Simulation summary

Within r²SCAN, YCl₃ (space group P6₃/m) (-0.8% strain applied along the [0001] axis) is found to have an electron effective mass m* of 1.28 m_e.
Within PBEsol, TaNbRu₂ (space group P4/mmm) is found to have an elastic Debye temperature θD of 351.3 K.